Ti10CuSn6 in P-31m by r2SCAN -> Fermi-level density of states 0.69 per eV per atom
AgCuF3 in P21/c by r2SCAN -> electron effective mass in a direction tilted 4 degrees from the perpendicular to the ab plane 6.8 m_e, electron m* at 4° relative to the a axis 15 m_e, electron m* (∥ b) 17 m_e
La4IrPSe2 in P2/m by r²SCAN+rVV10 -> spectral reflectance R(λ) at 450 nm 38 %, spectral reflectance R(λ) at 550 nm 34 %, spectral reflectance R(λ) at 633 nm 28 %, spectral reflectance R(λ) at 650 nm 27 %
Rh2Ir3 in I4/mmm by r2SCAN -> formation energy from the elements -0.02 eV per atom